Simulation summary

PET-OMAD-S (machine-learned potential) predicts that NbTaGa$_2$Ba$_2$O$_{10}$ (P$\bar{1}$, No. 2) (biaxial ε$_∥$ = +1.2%, (001) plane) has an E$_{strained}$ − E$_{unstrained}$ of 1.790 meV/atom and an avg. in-plane stress (+ = tension) of 1.705 GPa.
DFT-PBEsol gives the Mg-Ni-In compound MgNiIn (I4mm, No. 107) a Debye temperature from elastic wave velocities of 297.9 K.
DFT-PBEsol gives Co$_2$SiGe$_2$ (P$\bar{3}$m1, No. 164) a V/N of 12.8 Å³ per atom.
DFT-PBEsol predicts that RbRhTe2 (P-3m1) has a hole eff. mass (directional harmonic avg.) of 0.574 m0, a Hill-averaged shear modulus G$_H$ of 25.04 GPa, a Hill-averaged Young's modulus of 63.65 GPa, a C11 of 93.40 GPa and a C12 of 33.66 GPa.
r2SCAN+SOC predicts that the Mg-La-Y compound Mg$_4$La$_5$Y$_3$ (I4/mmm, No. 139) has a ΔH$_f$ of -0.07 eV/atom.
PET-OMat-S (machine-learned potential) gives Sc$_2$CdSeTe$_3$ (P1, No. 1) a bulk modulus B of 17 GPa.
DFT-r2SCAN gives calcium manganese nitride (Ca$_2$MnN$_2$) (C2/m, No. 12) a total magnetic moment per atom of 0.00 μ_B/atom.
DFT-HSE06 predicts that TlKH$_2$I$_4$ (I422, No. 97) has a V/N of 35.5 Å³ per atom.